First-principles data

According to DFT-r2SCAN, Co₂Ni₈Ir in C2/m has an elastic constant C44 of 161 GPa, an elastic constant C55 of 82.2 GPa, an elastic constant C66 of 155 GPa, an elastic constant C15 of -21.3 GPa, an elastic constant C25 of -15.0 GPa and an elastic constant C35 of 31.1 GPa.
At the DFT-r2SCAN level, Ca₆Pb₂N in Fm3̄m shows a total magnetic moment per atom of 0.11 μB per atom.
According to DFT-r2SCAN, Ta₃Si₂ in P4/mbm has an abs. cross section per particle volume (small sphere in water, 400–700 nm) of 14 μm²/μm³ and an abs. cross section per particle volume (small sphere in water, 700–1350 nm) of 4.7 μm²/μm³.
At the DFT-HSE06 level, Tl₃NbS₄ in I4̄3m shows a theoretical band gap of 3.13 eV. Experiment gives it an optical gap of 2.5 eV (optical transmittance edge).